Simulation summary

Compound, Space group, System, Theory, Remark, Result, experiment
Al₃B₂N₆Y, #8, -, PBE0@PBE, -, theoretical VBM–CBM gap 3.02 eV, -
ordered Zn₀.₈Hg₀.₂S, #119, -, Stillinger-Weber (force field), without LO-TO splitting, highest optical phonon frequency at Γ 462 cm^-1, -
PbGeSb2TeSe4, Cm, -, r2SCAN meta-GGA, -, theoretical VBM–CBM gap 0.24 eV, -
AlAsS₂Se₂, #81, -1% uniaxial strain along [110], PBE+D3(BJ), doubtful: the differences between the cells may be largely numerical noise or rounding, electron effective mass 0.74 mₑ, -
La₇Pt₃, #186, -, GGA-PBE, -, V/N 30.8 Å^3/atom, -
LuN, #225, "+1.6% biaxial strain in the (001) plane, other dimensions held", GGA-PBEsol, -, strain-induced change in total energy 9.540 meV atom⁻¹; average in-plane stress (σxx + σyy)/2 (tensile > 0) 7.205 GPa; density of states N(E) averaged over approximately EF ± 0.2 eV 0.035 states/eV per atom, -
CSiTaV, #160, at 10 GPa, r2SCAN meta-GGA, -, density of states N(E) averaged over approximately EF ± 0.2 eV 0.886 states/eV per atom; Fermi velocity averaged over the Fermi surface 3.481 10⁵ m/s, -
ordered NiSi₀.₂₅Ge₀.₇₅, #6, -, DFT-LDA, -, density of states N(E) averaged over approximately EF ± 0.2 eV 0.323 states/eV per atom, -
GeO₄Zr, #7, on the lattice of HfZrO4, r2SCAN meta-GGA, -, electron effective mass 0.94 mₑ, -
MoSSe, #187, +1.5% biaxial strain in the (0001) plane, DFT-LDA, -, electron effective mass 0.74 mₑ, -
O₄SiZr, #216, at 1.5 GPa, GGA-PBEsol, -, cell parameter a 8.215 Å; crystal density 2.196 g cm⁻³; ⟨dNN⟩ 1.674 Å; average nearest-neighbor distance at the 4-coordinate Zr site 1.935 Å, "O4SiZr (zircon, I41/amd) at ambient pressure: density = 4.5 g/cm³ (approximate theoretical density)"
HfO₂SSn, #123, at 6 GPa, GGA-PBE, -, hole eff. mass (directional harmonic avg.) 0.125 mₑ, -
O₆SnSr₂Zr, #25, -, HSE06@PBE, -, theoretical VBM–CBM gap 4.36 eV, -
CdCu₂O₄Sn, #164, "+1.5% biaxial strain in the (0001) plane, other dimensions held", PET-OMat-S (machine-learned potential), -, strain-induced change in total energy 3.517 meV atom⁻¹; average in-plane stress (σxx + σyy)/2 (tensile > 0) 2.407 GPa, -
ordered Cd₀.₅Zn₂.₅As₂, #111, on the lattice of CdZn5P4, GGA-PBEsol, -, ⟨dNN⟩ 2.438 Å; average nearest-neighbor distance at the 6-coordinate As site 2.477 Å, -
Co₅FePt₆, #65, +3% biaxial strain in the (001) plane, GGA-PBE, -, theoretical VBM–CBM gap 0.00 eV, -